Computed values

[r2SCAN+U] CaNi2F6 (P-31m, No. 162): net moment = 0.44 μB per atom
[r2SCAN+U] TiTaO4 (Cmm2, No. 35): net moment = 0.00 μB per atom